| crystal | space group | case | theory | remark | specific surface energy [J m⁻²] |
|---|---|---|---|---|---|
| Mn4Fe3Ga2 | P-1 | (010) surface | DFT (r2SCAN) | - | 1.62 |
| SrTeO<sub>4</sub> (strontium tellurate) | Pbcn | (110) facet | DFT (r2SCAN) | perhaps lowered by a distortion | 0.69 |
| NaInSe<sub>2</sub> (sodium indium selenide) | R-3m | (10-11) facet | DFT (r2SCAN) | - | 0.40 |
| (100) Cu<sub>4</sub>SiP<sub>8</sub> surface | I4<sub>1</sub>/a | - | r²SCAN+rVV10 | - | 1.02 |
| tetragonal DyNi2P2(001) slab | #139 | without spin polarization | DFT (r2SCAN) | - | 1.49 |
| (100) Cu<sub>5</sub>SiO<sub>4</sub> surface | P2<sub>1</sub>/c | - | DFT (r2SCAN) | - | 0.67 |
| CaBiO3 | R3 | (01-12) surface | DFT (r2SCAN) | - | 0.65 |
| V<sub>5</sub>Ga<sub>2</sub>C<sub>3</sub> (vanadium gallium carbide) | R-3m | (01-15) facet | DFT-PBEsol | - | 2.39 |